Simulation summary

Compound & Functional & Remark & BDE at 0 K [eV] \\
\hline
removal of one bromine atom from an isolated CrOBr molecule to leave CrO & B2GP-PLYP-D3(BJ)//ωB97X-D3(BJ) & not checked against measurements; spin-contaminated & 3.82 \\